Simulation summary

Crystal; Symmetry; Case; Functional; Remark; Formation energy [eV]
Mg2Sc3Pd3; P63/mcm; neutral Pd-on-Sc antisite, 32-atom cell, from the pure elements; OFR2; doubtful: it includes the strain energy of another functional's geometry; 0.6
Ru₆CoCuAl₈; P4/mmm; neutral Ru vacancy defect (site 1 of 4), 32-atom supercell, elemental reference states; PBEsol; -; 1.5
Ti₆PtNiSi₈; Pm; neutral Pt antisite on the Si site (site 4 of 8), 32-atom supercell, elemental reference states; r2SCAN+rVV10; -; -0.7
CuAlSnSe₄; Imma; neutral Sn antisite on the Cu site, 28-atom supercell, elemental reference states; PBEsol; -; 1.2
Mn₆N; C2/m; neutral Mn vacancy defect, 28-atom supercell, Mn-rich conditions; SevenNet-l3i5 (machine-learned potential); -; 1.2
CaY₂HfAs₄; P2/m; neutral Y vacancy defect (site 1 of 2), 32-atom supercell, elemental reference states; AM05; doubtful: it includes the strain energy of another functional's geometry; 5.5
ordered PbS₀.₅Se₀.₂₅Te₀.₂₅; R3̄m; neutral Pb antisite on the Te site, 32-atom supercell, elemental reference states; PET-OMAD-S (machine-learned potential); -; 2.0
ScHfZr6; Amm2; neutral Hf-on-Sc antisite, 32-atom cell, from the pure elements; SevenNet-l3i5 (machine-learned potential); -; 0.1
ordered In₀.₁₂₅Ga₀.₈₇₅P₀.₂₅As₀.₇₅; P1; neutral Ga vacancy defect (site 5 of 7), 32-atom supercell, elemental reference states; LDA; doubtful: it includes the strain energy of another functional's geometry; 3.7
Cu₄ZnAl₃; Pmma; neutral Zn vacancy defect, 32-atom supercell, elemental reference states; LDA; doubtful: it includes the strain energy of another functional's geometry; 1.1
Nb₁₂Pd₃In; Pmmm; neutral Pd vacancy defect (site 1 of 2), 32-atom supercell, elemental reference states; PBEsol; -; 3.9
LaPd₃S₄; Pm3̄n; neutral La vacancy defect, 32-atom supercell, elemental reference states; HSE06; doubtful: it includes the strain energy of another functional's geometry; 6.7
ScCu₄Al; F4̄3m; neutral interstitial N atom, 24-atom supercell, elemental reference states; PBEsol; -; 0.3
Fe3Pt4PdNi4; Pm; neutral Pt-on-Fe antisite (next to 5 Ni and 7 Pt), 24-atom cell, from the pure elements; r2SCAN; -; 0.9
Zn₇Se₅Te₂; R3m; neutral Se self-interstitial, 42-atom supercell, elemental reference states; HSE06; doubtful: it includes the strain energy of another functional's geometry; 2.1
BaSr₂Ti₃O₉; P3̄m1; neutral Ti vacancy defect (site 1 of 2), 30-atom supercell, elemental reference states; MACE-MPA-0+D3(BJ) (machine-learned potential); -; 14.0
MnCu₄ZnAl₂; P4/mmm; neutral Zn antisite on the Cu site, 32-atom supercell, elemental reference states; PET-OMat-S (machine-learned potential); -; 0.3
TiRh₂Pd; P4/mmm; neutral Ti vacancy defect, 32-atom supercell, elemental reference states; HSE06; doubtful: it includes the strain energy of another functional's geometry; 5.0
Pt3Te8; R-3; neutral Pt vacancy, 33-atom cell, Te-rich; optB88-vdW; doubtful: it includes the strain energy of another functional's geometry; 0.3
SbAsO3; -; neutral Sb vacancy in a sheet, 30-atom cell, from the pure elements; HSE06; -; 4.2
Cs₂TlMnCl₆; Fm3̄m; neutral Mn vacancy defect, 40-atom supercell, elemental reference states; r2SCAN-L; doubtful: it includes the strain energy of another functional's geometry; 3.8
Ga2Al2As3Sb; Cmm2; neutral As vacancy (site 2 of 2), 32-atom cell, from the pure elements; r2SCAN+SOC; doubtful: it includes the strain energy of another functional's geometry; 3.7
Y₅Rh₂Pd; Fmmm; neutral Pd vacancy defect, 32-atom supercell, elemental reference states; r2SCAN; -; 2.6
Cu3AlTe4; I-42m; neutral Al vacancy, 32-atom cell, from the pure elements; HSE06; doubtful: it includes the strain energy of another functional's geometry; 3.4